Calculated properties

| compound | symmetry | functional | result |
|---|---|---|---|
| Ir6NbTa | P4/mmm | the RPA on the bulk modulus (on r2SCAN's orbitals) | bulk modulus by the RPA 343 GPa |
| Cr4Al | R-3m | r2SCAN | largest atomic moment 2.48 μB; magnetisation 0.00 T; lead of parallel spins over the best other order -300 meV per magnetic atom |
| Sn2Cu3O5 | Cmc2_1 | HSE06+D3 | magnetic moment 0.0 μB/atom |
| (0001) Nb4TiTe2S6 surface | P6_3/mmc | PBEsol | surface energy 0.8 J/m2 |